{"formula": "interstitial In near the interface of amorphous HfO2 on amorphous In3GaZn2O8", "case": "0.5 Å into the amorphous HfO2 from interface 1, bonded to 5 O at charge +3, bonded to 5 O + 1 Zn at charge +1, Fermi level at the VBM of amorphous In3GaZn2O8, against tetragonal In", "xc": "DFT-r2SCAN", "remark": "one site in one model; includes a wider rearrangement of the stack; the defect moves or rebonds away from this site; not checked against measurements", "formation energy (charge +3) [eV]": -2.49, "formation energy (charge +2) [eV]": -0.24}
{"formula": "interstitial O2 in amorphous InGaZnO_x (In:Ga:Zn = 5:1:6)", "case": "for EF at the CB minimum and a reservoir of O2 gas, at the edge of a void where it settles at charge 0 as triplet O2, one O having zero metal coordination and its partner attached to Zn at 2.32 Å", "xc": "DFT-HSE06", "remark": "a learned potential made the glass; not checked against measurements, and a related check on crystals missed; without dispersion; one site in one model", "formation energy (charge -1) [eV]": 0.58}
{"formula": "P_C near the interface of SiO2 with the polar (0001) and (000-1) faces of 4H-SiC", "case": "1.2 Å into the 4H-SiC from interface 1, the Si face, (0001), of 4H-SiC against SiO2, at a site bonded to 4 Si, Fermi level at the VBM of 4H-SiC, against black P and graphite", "xc": "DFT-r2SCAN", "remark": "one site in one model; not checked against measurements", "formation energy (charge +1) [eV]": 0.04}
{"formula": "CH3N(CH2)CH2CH2N(CH3)CH3 on Al/Co-terminated CoAl(110) with 4.4 preadsorbed AlCl per nm²", "case": "0.91 nm² surface supercell", "xc": "r2SCAN+rVV10//rev-vdW-DF2", "remark": "the same calculation in rev-vdW-DF2 missed its lab check on clean surfaces; the slab's lower magnetic state isn't used", "formation energy (against CH4(g), NH3(g) and H2(g)) [eV]": 5.59, "change in adsorption energy from the clean surface (positive if weaker) [eV]": 0.37}
{"formula": "Rh(cyclo[CCHCHCHCH]) adsorbed on Si-terminated MnP-type RhSi(011) (axes b < a < c) precovered with 15.2 Si per nm²", "case": "1.58 nm² surface supercell", "xc": "RPBE//rev-vdW-DF2", "remark": "the same calculation in rev-vdW-DF2 missed its lab check on clean surfaces; the surface itself rearranges; an adsorbed state may be short-lived", "formation energy (against Rh(s), CH4(g) and H2(g)) [eV]": 5.43, "change in adsorption energy from the clean surface (positive if weaker) [eV]": -1.00}
{"formula": "hydrogen interstitial near the interface between orthorhombic Hf0.5Zr0.5O2(100) and amorphous Al2O3", "case": "3.6 Å into the amorphous Al2O3 from interface 1, bonded to 1 O at charge +1, bonded to 2 Al at charge -1, Fermi level at the VBM of orthorhombic Hf0.5Zr0.5O2, against H2 molecules", "xc": "DFT-HSE06", "remark": "one site in one model; not checked against measurements", "formation energy (charge 0) [eV]": 2.53, "formation energy (charge -1) [eV]": 4.98}
{"formula": "CCF2 on the (100) surface of rhodium", "xc": "RPBE//rev-vdW-DF2", "remark": "the same calculation in rev-vdW-DF2 missed its lab check", "formation energy (against CH4(g), HF(g) and H2(g)) [eV]": 3.92}
{"formula": "interstitial H near the interface of Si3N4 on the polar faces of Al0.25Ga0.75N", "case": "0.1 Å into the amorphous Si3N4 from interface 2, the N face, (000-1), of Al0.25Ga0.75N against Si3N4, bonded to 1 N at charge +1, bonded to 1 Si at charge -1, Fermi level at the VBM of Al0.25Ga0.75N, against H2 molecules", "xc": "HISS", "remark": "one site in one model; not checked against measurements", "formation energy (charge +1) [eV]": -4.04}